Calculated properties

[r2SCAN+rVV10] In5Te in No. 2, (010) surface (remark: perhaps lowered by a distortion): surface energy σ = 0.5 J m-2
[phonons at Γ and the response to a field (r2SCAN+rVV10)] La2GeCl2 in No. 164, temperature: 900, bands: hse06, carriers: electrons, doping: 19: low-frequency dielectric constant used as input to AMSET = 24.1, effective polar-optical-phonon (POP) energy = 25 meV
[r²SCAN] RbMnO2 in P-1, (010) surface: surface energy σ = 0.3 J m-2
[r²SCAN] AgSbSe in No. 31: volumetric mass density = 6.76 g cm⁻³, ΔE vs. competing phases = 98 meV/atom, E_coh = 2.71 eV/atom, total DOS at the Fermi energy = 0.33 per eV per atom